Computed values

Within PBE, sodium lithium manganese oxide (NaLiMn2O4) in P2 (-3% uniaxial strain along [001]) is found to have a magnetic moment per atom of 0.00 μ_B/atom.

nickel thiophosphate (NiPS3) in C2/m (+3.6% uniaxial strain along [010], other dimensions held) was studied in PBE+D3(BJ) (remark: not the ground state), where its magnetic moment per atom equals 0.39 μ_B/atom.